Calculated properties

Formula & Space group & System & Theory & Result \\
\hline
mercury zinc telluride (HgZn2Te3) & P3m1 & +1.2% shear strain between [1-100] and [11-20] & PBEsol & energy relative to the unstrained cell 0.289 meV/atom; shear stress 0.257 GPa \\
As3Be2PSn2 & C2 & +3% biaxial strain in the (001) plane, other dimensions held & PBEsol & energy relative to the unstrained cell 18.75 meV/atom; mean in-plane stress, positive in tension 4.422 GPa \\